structurally reorganized variant of NH2- and NH-bearing amorphous Si3N4, one impact of a neutral 25 eV Ne atom, incident along the normal, aimed at a point 0.1 Å from the highest Si atom, on a line that passes 0.60 Å from H 0.7 Å above the top and 0.66 Å from N at the top, slab at 0 K, at the moment of the greatest force on the projectile
functional: PBEsol on r²SCAN geometries
remark: not checked against measurements; one trajectory, not a mean; a learned potential made the glass
potential energy change ΔE_pot from the resting slab and far-off projectile: 8.16 eV